Calculated properties

Task: estimate the DFT (PBE) result for AlBi₂FeO₆ in #146 (remark: doubtful).
Answer: hole mass (harmonic mean over directions) 5.545 m_e

Q: What does DFT (PBEsol) give for HfSiN₂O in #9?
A: The shear modulus (Hill average) is 51.78 GPa, the Young's modulus (Hill average) is 138.2 GPa, the Poisson's ratio (Hill average) is 0.334, the longitudinal speed of sound in a polycrystal is 6.143 km/s and the transverse speed of sound in a polycrystal is 3.066 km/s.

Task: estimate the DFT (r2SCAN) result for tetra-auricupride (AuCu) (remark: doubtful).
Answer: mean Fermi velocity 9.913 10⁵ m/s

Q: What does DFT (r2SCAN) give for Ge2N2O in Cmc21 (on the lattice of Ti2N2O)?
A: The computed smallest direct gap is 1.596 eV.